DFT results

[SOGGA] Ba2AuSe in Pmmn, (100) surface, 9.1 Å film (remark: doubtful: it includes the strain energy of another functional's geometry): surface energy = 0.56 J/m2